Computed values

| compound | case | method | remark | result |
|---|---|---|---|---|
| amorphous gallium zinc oxide with an atomic Ga:Zn ratio of 2:1 | Ga atom (bonded to 4 O; 2.67 Å from the defect) at interstitial H (charge -1; as a hydroxyl; nearest metals Zn at 2.2 Å, Zn at 2.5 Å, Ga at 2.5 Å, Ga at 2.7 Å and Ga at 2.7 Å) | LAK on r2SCAN geometries | such values missed their lab check; a learned potential made the glass; the structure isn't a minimum in HSE06; metals trap two of the electrons; includes a lasting rearrangement of the glass | nuclear quadrupole coupling constant C_Q of ⁷¹Ga 20.2 MHz |
| amorphous 2:3:1 indium-gallium-zinc oxide | Ga atom (bonded to 4 O; 3.65 Å from the defect) at an O vacancy (charge +2; the missing O was bonded to 2 Ga and 1 Zn; nearest metals Zn at 2.2 Å, In at 2.5 Å, Ga at 2.7 Å, Ga at 3.0 Å and Zn at 3.2 Å) | LAK on r2SCAN geometries | such values missed their lab check; a learned potential made the glass | nuclear quadrupole coupling constant C_Q of ⁷¹Ga 5.4 MHz |
| amorphous In-Ga oxide (In:Ga = 1:5) | Ga atom (bonded to 4 O at 1.84 to 1.87 Å), defect-free, quenched sample 4 | r2SCAN | such values missed their lab check; a learned potential made the glass | nuclear quadrupole coupling constant C_Q of ⁷¹Ga -20.7 MHz; η_Q 0.89 |
| amorphous In-Ga-Zn oxide (In:Ga:Zn = 1:1:2) | Ga atom (bonded to 4 O; 3.22 Å from the defect) at two interstitial H from a split H2 (charge 0; as one H on metal and a hydroxyl; the metals nearest to either H are Zn at 1.6 Å, Zn at 2.5 Å, In at 2.6 Å, In at 2.6 Å and In at 2.8 Å) | r2SCAN | such values missed their lab check; a learned potential made the glass | nuclear quadrupole coupling constant C_Q of ⁷¹Ga 25.2 MHz; η_Q 0.30 |
| amorphous gallium zinc oxide with an atomic Ga:Zn ratio of 1:1 | Ga atom (bonded to 4 O; 3.50 Å from the defect) at an O vacancy (charge 0; the missing O was bonded to 1 Ga and 2 Zn; nearest metals Ga at 1.4 Å, Zn at 1.5 Å, Zn at 1.8 Å, Ga at 3.3 Å and Ga at 3.4 Å) | HSE06 on r2SCAN geometries | such values missed their lab check; a learned potential made the glass | nuclear quadrupole coupling constant C_Q of ⁷¹Ga 26.9 MHz |
| amorphous indium gallium oxide with an atomic In:Ga ratio of 1:2 | Ga atom (bonded to 5 O; to 4 O without the defect; 2.51 Å from the defect) at interstitial H (charge -1; as a hydroxyl; nearest metals Ga at 2.3 Å, Ga at 2.5 Å, In at 2.5 Å, Ga at 2.9 Å and In at 3.0 Å) | LAK on r2SCAN geometries | such values missed their lab check; a learned potential made the glass; metals trap two of the electrons, and in HSE06 such forms are almost never as stable as charge +1; includes a lasting rearrangement of the glass | nuclear quadrupole coupling constant C_Q of ⁷¹Ga -18.5 MHz |
| amorphous 3:2:1 indium-gallium-zinc oxide | Ga atom (neighbours O at 1.85, 1.88 and 1.89 Å; H at 1.64 Å; nearest metal Zn at 3.03 Å; 1.64 Å from the defect) at an O vacancy holding one H (charge +1; as H on metal; the missing O was bonded to 1 Ga and 3 Zn; nearest metals Ga at 1.8 Å, Zn at 2.1 Å, Zn at 2.4 Å, Zn at 2.5 Å and In at 3.2 Å) | r2SCAN | such values missed their lab check; a learned potential made the glass | nuclear quadrupole coupling constant C_Q of ⁷¹Ga -15.9 MHz; η_Q 0.38 |
| amorphous Ga2O3 | Ga atom (bonded to 4 O at 1.83 to 1.90 Å), quenched structure 6, no defects | r2SCAN | such values missed their lab check; a learned potential made the glass | nuclear quadrupole coupling constant C_Q of ⁷¹Ga 15.8 MHz; η_Q 0.76 |
| amorphous gallium zinc oxide with an atomic Ga:Zn ratio of 5:1 | Ga atom (bonded to 5 O at 1.88 to 2.06 Å), quenched structure 6, no defects | HSE06 on r2SCAN geometries | such values missed their lab check; a learned potential made the glass | nuclear quadrupole coupling constant C_Q of ⁷¹Ga -5.5 MHz |
| amorphous InGaZnO4 generated with a cooling rate of 270 K/ps | Ga atom (neighbours O at 1.88, 1.88, 1.94, 1.96 and 2.10 Å; nearest metal Zn at 2.73 Å; 2.7 Å from the defect) at interstitial H (charge +1; as a hydroxyl; nearest metals Zn at 2.3 Å, Zn at 2.5 Å, Ga at 2.7 Å, Ga at 3.0 Å and In at 3.0 Å) | LAK on r2SCAN geometries | such values missed their lab check; a learned potential made the glass | nuclear quadrupole coupling constant C_Q of ⁷¹Ga -6.3 MHz; η_Q 0.24 |
| amorphous In-Ga-Zn oxide (In:Ga:Zn = 2:1:1) | Ga atom (bonded to 4 O; 3.53 Å from the defect) at an O vacancy with one H 2.1 Å away (charge -1; as H on metal; the missing O was bonded to 2 Ga and 1 Zn; the metals nearest to the vacant site are Ga at 1.6 Å, Zn at 1.9 Å, Ga at 1.9 Å, Ga at 2.7 Å and Zn at 3.4 Å) | LAK on r2SCAN geometries | such values missed their lab check; a learned potential made the glass; it may ionize in a larger cell; metals trap two of the electrons, and in HSE06 such forms are almost never as stable as charge +1; the sign means little, as η is near 1 | nuclear quadrupole coupling constant C_Q of ⁷¹Ga -4.7 MHz |
| amorphous indium gallium oxide with an atomic In:Ga ratio of 1:1 | Ga atom (bonded to 6 O; 3.74 Å from the defect) at an O vacancy with one H 3.2 Å away (charge -1; as H on metal; the missing O was bonded to 3 In and 1 Ga; the metals nearest to the vacant site are Ga at 1.7 Å, In at 1.8 Å, In at 2.5 Å, Ga at 3.6 Å and Ga at 3.7 Å) | HSE06 on r2SCAN geometries | such values missed their lab check; a learned potential made the glass; metals trap two of the electrons, and in HSE06 such forms are almost never as stable as charge +1 | nuclear quadrupole coupling constant C_Q of ⁷¹Ga -15.2 MHz |
| amorphous gallium zinc oxide with an atomic Ga:Zn ratio of 1:5 | Ga atom (bonded to 4 O; 2.54 Å from the defect) at an O vacancy with one H 2.4 Å away (charge -1; as H on metal; the missing O was bonded to 4 Zn; the metals nearest to the vacant site are Zn at 1.6 Å, Zn at 1.6 Å, Zn at 1.8 Å, Zn at 2.3 Å and Zn at 3.2 Å) | r2SCAN | such values missed their lab check; a learned potential made the glass; the structure isn't a minimum in HSE06; it may ionize in a larger cell; metals trap two of the electrons, and in HSE06 such forms are almost never as stable as charge +1 | nuclear quadrupole coupling constant C_Q of ⁷¹Ga -14.5 MHz; η_Q 0.48 |
| amorphous In-Ga-Zn oxide (In:Ga:Zn = 1:1:4) | Ga atom (bonded to 4 O; 3.16 Å from the defect) at an O vacancy holding one H (charge +1; as H on metal; the missing O was bonded to 1 In, 1 Ga and 2 Zn; nearest metals Ga at 1.8 Å, Zn at 2.0 Å, In at 2.5 Å, Zn at 2.6 Å and Ga at 3.2 Å) | r2SCAN | such values missed their lab check; a learned potential made the glass | nuclear quadrupole coupling constant C_Q of ⁷¹Ga -9.0 MHz; η_Q 0.58 |
| amorphous 1:4:1 indium-gallium-zinc oxide | Ga atom (neighbours O at 1.82, 1.86, 1.91 and 1.94 Å; nearest metal Ga at 3.03 Å; 3.27 Å from the defect) at interstitial H (charge +1; as a hydroxyl; nearest metals Ga at 2.4 Å, Ga at 2.4 Å, Ga at 2.8 Å, Zn at 2.9 Å and Ga at 3.0 Å) | r2SCAN | such values missed their lab check; a learned potential made the glass | nuclear quadrupole coupling constant C_Q of ⁷¹Ga 18.8 MHz; η_Q 0.22 |
| amorphous gallium zinc oxide with an atomic Ga:Zn ratio of 1:2 | Ga atom (neighbours O at 1.82, 1.83 and 1.85 Å; H at 1.71 Å; nearest metal Zn at 3.07 Å; 1.71 Å from the defect) at an O vacancy holding one H (charge +1; as H on metal; the missing O was bonded to 3 Ga; nearest metals Ga at 1.8 Å, Ga at 1.9 Å, Ga at 2.5 Å, Zn at 3.4 Å and Zn at 3.6 Å) | r2SCAN | such values missed their lab check; a learned potential made the glass; includes a lasting rearrangement of the glass | nuclear quadrupole coupling constant C_Q of ⁷¹Ga 22.9 MHz; η_Q 0.56 |
| amorphous In-Ga-Zn oxide (In:Ga:Zn = 2:1:3) | Ga atom (bonded to 5 O; 3.68 Å from the defect) at an O vacancy holding two H (charge 0; as two H on metals; the missing O was bonded to 3 In and 1 Zn; nearest metals In at 2.0 Å, In at 2.1 Å, Zn at 2.5 Å, In at 2.6 Å and Zn at 3.2 Å) | r2SCAN | such values missed their lab check; a learned potential made the glass; the sign means little, as η is near 1 | nuclear quadrupole coupling constant C_Q of ⁷¹Ga 8.8 MHz; η_Q 0.96 |